DFT results

## SiO2(101) (α-cristobalite, 4.9 single silanols/nm²), band of the symmetric Hf-C stretch of CH bonded to two C and Hf (mixed with the skeletal bend at N bonded to two C and Hf; skeletal bend at HfH bonded to five C, N and O; 2 modes per cell) at the reacting site after the step O-Hf(C5H5)(NMe2)2* → O-HfH(C5H5)(NMe2)* + MeN=CH2 (earlier: HfCp(NMe2)3 binds at O-H and loses NMe2 as HNMe2), in-plane cell area of 1.6 nm²
r²SCAN+rVV10 results
remark: the product may have lower forms; less sure, as it couples to atoms that were held
weight of the assigned motion in the band: 38 %

## H/Si(100)-(2×1) at 1 ML coverage (one H on each dimerized Si), band of the rock of CH3 bonded to N (the 3rd highest in wavenumber of 3 such; 4 modes per cell) at the reacting site after the step Si-H* + HfCp(NMe2)3 → Si-Hf(C5H5)(NMe2)2* + HNMe2, in-plane cell area of 1.2 nm²
r²SCAN+rVV10 results
remark: the product may have lower forms
weight of the assigned motion in the band: 79 %